DFT results

r²SCAN predicts that tetragonal Sr₂Rh₄AuSb₃ (P4̄m2, no. 115) has a bulk modulus (K) of 100 GPa. r2SCAN+U predicts that monoclinic Ca₂NiPtO₆ (P2₁/c, no. 14) has a NN Pt–O separation of 1.96 Å, a NN Ni–O separation of 2.00 Å and a NN Ca–O separation of 2.29 Å.